First-principles data

## Mg3Pt12Ge [P4/mmm], Cd substituting for Mg (site 1 of 2), 1 in 6
r²SCAN results
substitution energy: 1.62 eV

## orthorhombic ordered In0.4Ga0.6As0.4Sb0.6 [No. 44], (100) face, thickness t = 8.6 Å
PET-OMAD-S+D3(BJ) (machine-learned potential) results
surface energy: 0.74 J/m2

## cubic Cu [No. 225]
DFT-LDA results
density of states within about 0.4 eV of the Fermi level: 0.287 states/eV per atom

## tetragonal ordered ZrPdAgIn0.5Al0.5 [No. 115], v_Al^{0} defect, 32-atom simulation cell
r²SCAN results
density of states within about 0.4 eV of the Fermi level: 0.447 states/eV per atom